At the r2SCAN with HSE06 band edges level, antimony on the silicon site (SbSi) in β-Si3N4 (remark: such peaks were too low in GaN; this method missed its lab check on levels) shows a vertical emission energy for radiative hole capture by the 0 state of 2.18 eV.